At the r²SCAN level, TiCoRuZn (F-43m) shows an ε2 at 0.5 eV excluding the intraband (Drude) term of 89, an ε2 at 0.75 eV excluding the intraband (Drude) term of 32, an ε2 at 1 eV excluding the intraband (Drude) term of 27, an ε2 at 1.25 eV excluding the intraband (Drude) term of 43, an ε2 at 1.5 eV excluding the intraband (Drude) term of 41 and an ε2 at 2 eV excluding the intraband (Drude) term of 21. According to r2SCAN+rVV10, Ba6AsP3 (R3) has a minimum barium–phosphorus bond distance d_min of 3.17 Å and a minimum barium–arsenic bond distance d_min of 3.23 Å. According to r2SCAN+U, TlFe(PO4)2 (C2/m) has an EFG Vzz (Tl) of -29.7 ×10²¹ V/m², an electric field gradient asymmetry η at the thallium nucleus of 0.68, an EFG Vzz (Fe) of -8.05 ×10²¹ V/m², an electric field gradient asymmetry η at the iron nucleus of 0.04, an EFG Vzz (P) of -1.08 ×10²¹ V/m² and an electric field gradient asymmetry η at the phosphorus nucleus of 0.24. At the r²SCAN level, NbP2 (C2/m) shows a DOS at the Fermi level of 0.041 per eV per atom. According to r2SCAN+rVV10, In2SiSe3 (P-1) has a second-order elastic constant C24 of -3.1 GPa, a second-order elastic constant C25 of 3.7 GPa, a second-order elastic constant C26 of -3.8 GPa, a second-order elastic constant C34 of 1.3 GPa, a second-order elastic constant C35 of 0.7 GPa and a second-order elastic constant C36 of 1.9 GPa. According to r²SCAN, Zn2P2O7 (P-1) has a second-order elastic constant C45 of 2.4 GPa, a second-order elastic constant C46 of -4.4 GPa and a second-order elastic constant C56 of -1.5 GPa. At the r2SCAN+rVV10 level, Rb2ScUSe4 (P2/m) shows an average QTAIM atomic volume of Rb of 28.0 Å3, an average QTAIM atomic volume of Sc of 11.5 Å3, an average QTAIM atomic volume of U of 22.4 Å3 and an average QTAIM atomic volume of Se of 36.7 Å3. At the r2SCAN+rVV10 level, C6H9N5O4 (P-1) shows a Pugh ratio (K/G) of 2.26, a speed of longitudinal sound waves of 4.29 km s⁻¹, a transverse elastic wave velocity vt of 2.26 km s⁻¹, an average sound velocity of 2.53 km s⁻¹, a Debye temperature (ΘD) of 364 K and a κL,min of 1.1 W/(m K). At the r2SCAN+rVV10 level, Cs2PaS3 (Cmcm) shows a net spin moment of 0.2 μB/atom. According to r2SCAN+rVV10, BaAgAuSnSe4 (C2) has a second-order elastic constant C44 of 12.0 GPa, a second-order elastic constant C55 of 12.8 GPa, a second-order elastic constant C66 of 11.3 GPa, a second-order elastic constant C15 of -12.8 GPa, a second-order elastic constant C25 of 0.5 GPa and a second-order elastic constant C35 of -7.6 GPa. At the r²SCAN level, PrOs2B2 (Fddd) shows a mean imaginary dielectric constant ε₂ due to interband transitions at wavelengths of 800 to 2500 nm of 23. At the r²SCAN level, BiCd2InO6 (R3) shows an energy spacing of the two uppermost valence bands of 0.00 eV.